DFT results

Q: What does DFT-r2SCAN give for V_W^× in Ta3W2 [Fmmm] (35-atom cell)?
A: The D(E) averaged from about 0.4 eV below to about 0.4 eV above E_F is 0.914 states/eV per atom.

Q: What does DFT (LDA) give for CNZr2 [P4/nmm]?
A: The D(E) averaged from about 0.4 eV below to about 0.4 eV above E_F is 0.200 states/eV per atom.

Q: What does PBE+D3(BJ) give for C substituting for As in MgCuAs [P4/nmm] (1 in 8)?
A: The D(E) averaged from about 0.4 eV below to about 0.4 eV above E_F is 0.155 states/eV per atom.

Task: estimate the DFT-PBEsol result for a substitutional vanadium impurity at the Ti site in CoMnTi2 [Fm-3m] (1 in 16).
Answer: D(E) averaged from about 0.4 eV below to about 0.4 eV above E_F 0.605 states/eV per atom

Task: estimate the WC result for MoSi4W [Fddd].
Answer: D(E) averaged from about 0.4 eV below to about 0.4 eV above E_F 0.127 states/eV per atom

Q: What does DFT-PBE give for Cu_Li in C6Li [P6/mmm] (under -3% of biaxial strain in the (0001) plane, 1 in 6)?
A: The D(E) averaged from about 0.4 eV below to about 0.4 eV above E_F is 0.161 states/eV per atom.

Task: estimate the DFT (LDA) result for VTaC2 [R-3m].
Answer: D(E) averaged from about 0.4 eV below to about 0.4 eV above E_F 0.439 states/eV per atom

Task: estimate the r²SCAN+rVV10 result for Br_S (site 3 of 4) in S2SeSn2Te [P3m1] (1 in 12).
Answer: D(E) averaged from about 0.4 eV below to about 0.4 eV above E_F 0.230 states/eV per atom